Calculated properties

| Crystal | Case | Theory | Remark | gas insertion energy E_ins (w.r.t. the free gas, negative for binding) [eV] |
|---|---|---|---|---|
| As₂Se₃ with an amorphous structure | one Ar atom, deepest energy well in a single cell, centered 2.79 Å from the closest atom of the undisturbed matrix, with a closest contact of 3.57 Å between Ar and Se | r2SCAN on r2SCAN+rVV10 geometries | not checked against measurements; a learned potential made the glass | 0.05 |